monoclinic Ca$_2$La$_3$Ir$_2$ (No. 12), (110)-oriented surface, d$_{slab}$ = 7.5 Å; GGA-PBEsol; mean density of states in a window of roughly ±0.2 eV centred on E$_F$ 0.999 states/eV per atom